[r2SCAN+rVV10] Mg2SnBi in P4/mmm: shear modulus μ = 8.4 GPa, Young's modulus = 23.8 GPa, Poisson's ratio ν = 0.42, crystal density = 6.31 g/cm^3, bulk modulus B = 50.2 GPa, Ranganathan–Ostoja-Starzewski anisotropy index = 4.9
[r²SCAN] Zr4SnC2S in #187: shear modulus μ = 99.1 GPa, Young's modulus = 244 GPa, Poisson's ratio ν = 0.23, crystal density = 6.67 g/cm^3, bulk modulus B = 150 GPa, Ranganathan–Ostoja-Starzewski anisotropy index = 0.05
[r²SCAN] Cu2Zn3(SO4)2(OH)6·4H2O in #2: shear modulus μ = 18.0 GPa, Young's modulus = 47.3 GPa, Poisson's ratio ν = 0.32, crystal density = 3.20 g/cm^3, bulk modulus B = 41.3 GPa, Ranganathan–Ostoja-Starzewski anisotropy index = 1.8
[r²SCAN] YHf2Co3 in P4/mmm: shear modulus μ = 73.9 GPa, Young's modulus = 185 GPa, Poisson's ratio ν = 0.25, crystal density = 10.2 g/cm^3, bulk modulus B = 125 GPa, Ranganathan–Ostoja-Starzewski anisotropy index = 0.09
[r²SCAN] CaAlF6 in #225: shear modulus μ = 18.8 GPa, Young's modulus = 51.2 GPa, Poisson's ratio ν = 0.36, crystal density = 2.29 g/cm^3, bulk modulus B = 62.3 GPa, Ranganathan–Ostoja-Starzewski anisotropy index = 11
[r²SCAN] TaGa3 in #139: shear modulus μ = 93.6 GPa, Young's modulus = 231 GPa, Poisson's ratio ν = 0.23, crystal density = 10.4 g/cm^3, bulk modulus B = 143 GPa, Ranganathan–Ostoja-Starzewski anisotropy index = 0.19
[r²SCAN] Cu2ZnGeSe2S2 in Pmn21: shear modulus μ = 33.5 GPa, Young's modulus = 87.3 GPa, Poisson's ratio ν = 0.30, crystal density = 5.03 g/cm^3, bulk modulus B = 73.6 GPa, Ranganathan–Ostoja-Starzewski anisotropy index = 0.29
[r²SCAN] YSn2Ge in #123: shear modulus μ = 21.9 GPa, Young's modulus = 59.2 GPa, Poisson's ratio ν = 0.35, crystal density = 6.93 g/cm^3, bulk modulus B = 67.1 GPa, Ranganathan–Ostoja-Starzewski anisotropy index = 1.0
[r2SCAN+U+rVV10] CrBr2Cl in #12: shear modulus μ = 12.3 GPa, Young's modulus = 30.9 GPa, Poisson's ratio ν = 0.26, crystal density = 4.02 g/cm^3, bulk modulus B = 18.4 GPa, Ranganathan–Ostoja-Starzewski anisotropy index = 3.8
[r²SCAN] Ta2Pd in P4/nmm: shear modulus μ = 71.7 GPa, Young's modulus = 193 GPa, Poisson's ratio ν = 0.35, crystal density = 15.3 g/cm^3, bulk modulus B = 210 GPa, Ranganathan–Ostoja-Starzewski anisotropy index = 0.61
[r2SCAN+rVV10] K4HgAs2 in R-3m: shear modulus μ = 8.2 GPa, Young's modulus = 21.4 GPa, Poisson's ratio ν = 0.30, crystal density = 3.23 g/cm^3, bulk modulus B = 17.4 GPa, Ranganathan–Ostoja-Starzewski anisotropy index = 1.3
[r²SCAN] BaZn2P2 in #139: shear modulus μ = 33.2 GPa, Young's modulus = 84.3 GPa, Poisson's ratio ν = 0.27, crystal density = 5.15 g/cm^3, bulk modulus B = 60.6 GPa, Ranganathan–Ostoja-Starzewski anisotropy index = 0.80
[r²SCAN] 10H-SiC in #156: shear modulus μ = 203 GPa, Young's modulus = 469 GPa, Poisson's ratio ν = 0.16, crystal density = 3.22 g/cm^3, bulk modulus B = 228 GPa, Ranganathan–Ostoja-Starzewski anisotropy index = 0.12; vs observed: SiC (4-layer polytype, P63mc): density = 3.2 g/cm³ (ceramic, sintered, mixed 4H/6H, powder with 1.69 wt% O); SiC (hexagonal (α)): shear modulus = 192 GPa (ceramic, 293 K, high purity, hot-pressed powder); SiC (phase not stated): Young's modulus = 420 GPa (ceramic), Poisson's ratio = 0.14 (ceramic grade SiC-3); SiC (β, F-43m): bulk modulus = 220 GPa
[r2SCAN+rVV10] C4H16Fe3N4Se4 in #15: shear modulus μ = 12.1 GPa, Young's modulus = 30.8 GPa, Poisson's ratio ν = 0.27, crystal density = 3.03 g/cm^3, bulk modulus B = 21.8 GPa, Ranganathan–Ostoja-Starzewski anisotropy index = 0.44
[r²SCAN] Hf3Mn2Ga6 in #59: shear modulus μ = 74.1 GPa, Young's modulus = 182 GPa, Poisson's ratio ν = 0.23, crystal density = 9.73 g/cm^3, bulk modulus B = 111 GPa, Ranganathan–Ostoja-Starzewski anisotropy index = 0.06
[r²SCAN] CaPt in P63/mmc: shear modulus μ = 30.7 GPa, Young's modulus = 80.7 GPa, Poisson's ratio ν = 0.31, crystal density = 8.11 g/cm^3, bulk modulus B = 69.2 GPa, Ranganathan–Ostoja-Starzewski anisotropy index = 0.34
[r²SCAN] Li14P2O3N6 in P-3: shear modulus μ = 74.5 GPa, Young's modulus = 175 GPa, Poisson's ratio ν = 0.17, crystal density = 2.21 g/cm^3, bulk modulus B = 88.8 GPa, Ranganathan–Ostoja-Starzewski anisotropy index = 0.09
[r²SCAN] Ir2Pt3 in #166: shear modulus μ = 104 GPa, Young's modulus = 279 GPa, Poisson's ratio ν = 0.35, crystal density = 21.7 g/cm^3, bulk modulus B = 306 GPa, Ranganathan–Ostoja-Starzewski anisotropy index = 0.53
[r2SCAN+rVV10] Hf2TeSe3 in #164: shear modulus μ = 22.8 GPa, Young's modulus = 55.3 GPa, Poisson's ratio ν = 0.21, crystal density = 7.43 g/cm^3, bulk modulus B = 26.1 GPa, Ranganathan–Ostoja-Starzewski anisotropy index = 3.5
[r²SCAN] Au3AlBi2 in #6: shear modulus μ = 21.3 GPa, Young's modulus = 58.5 GPa, Poisson's ratio ν = 0.37, crystal density = 13 g/cm^3, bulk modulus B = 76.0 GPa, Ranganathan–Ostoja-Starzewski anisotropy index = 1.5
[r²SCAN] Ta5Ru3 in Cmmm: shear modulus μ = 106 GPa, Young's modulus = 280 GPa, Poisson's ratio ν = 0.32, crystal density = 15.5 g/cm^3, bulk modulus B = 256 GPa, Ranganathan–Ostoja-Starzewski anisotropy index = 0.14
[r2SCAN+rVV10] BaAgInTe3 in P21/m: shear modulus μ = 8.8 GPa, Young's modulus = 24.3 GPa, Poisson's ratio ν = 0.38, crystal density = 5.84 g/cm^3, bulk modulus B = 31.8 GPa, Ranganathan–Ostoja-Starzewski anisotropy index = 6.4
[r²SCAN] AgAu14Al in #123: shear modulus μ = 16.5 GPa, Young's modulus = 47.8 GPa, Poisson's ratio ν = 0.45, crystal density = 17.3 g/cm^3, bulk modulus B = 151 GPa, Ranganathan–Ostoja-Starzewski anisotropy index = 1.4
[r²SCAN] Co3Ni4Pd in #12: shear modulus μ = 83.6 GPa, Young's modulus = 221 GPa, Poisson's ratio ν = 0.32, crystal density = 9.57 g/cm^3, bulk modulus B = 203 GPa, Ranganathan–Ostoja-Starzewski anisotropy index = 2.6